DFT results

With DFT (r2SCAN), we obtain for a CdZnP4(010) slab (C2, no. 5) a surface energy of 0.64 J/m².
With AMSET in r²SCAN with spin-orbit coupling, we obtain for Si3As2S3 (Imm2, no. 44) (temperature: 300, carriers: holes, doping: 19) a mobility of holes at 300 K by AMSET of 157 cm²/(V s), a Seebeck coefficient with 10¹⁹ holes per cm³ at 300 K by AMSET of 239 μV/K and a peak power factor with holes at 300 K by AMSET of 12.0 μW/(cm K²).
With DFT (r2SCAN), we obtain for SrPd4Cu5Zn4 (I4/mcm, no. 140) a theoretical band gap of 0.00 eV.
With HSEsol, we obtain for wurtzite BeTe a net magnetic moment of 0.00 μB per atom.